Calculations on PbCoS2 (P4/nmm) (spins ferromagnetic) with AM05 yield a DOS within ~0.4 eV of EF of 0.592 states/eV per atom.
Calculations on Bi2ClO4Sc (P4/mmm) with SevenNet-l3i5 (machine-learned potential) yield a heat of formation of -2.0 eV atom⁻¹.